Calculated properties

Task: estimate the HSE result for LiCaGaN2 (P21/c, monoclinic).
Answer: calculated band gap 3.5 eV

Q: What does BEEF-vdW, on RPBE's structures give for Ta2Co(211) surface (I4/mcm, tetragonal)?
A: The adsorption energy of H by BEEF-vdW is -0.90 eV.

Q: What does r²SCAN+rVV10 give for SrGa4O7 (C2/c, monoclinic)?
A: The shear modulus is 36 GPa and the Young's modulus is 98 GPa.

Task: estimate the HSE result for Bi2Ti4O11 (C2/c).
Answer: calculated least direct gap 3.95 eV

Task: estimate the r²SCAN result for Hf5Ge3 (P63/mcm, hexagonal).
Answer: magnetic moment 0.0 μB/atom

Q: What does an optimally tuned hybrid give for K2CaH4 (I4/mmm)?
A: The calculated band gap is 6.5 eV.

Q: What does HSE give for LiMgF3 (R3c, rhombohedral)?
A: The calculated least direct gap is 10.13 eV.

Task: estimate the r²SCAN+U result for orthorhombic SrCuO2(101) surface.
Answer: surface energy 0.8 J/m2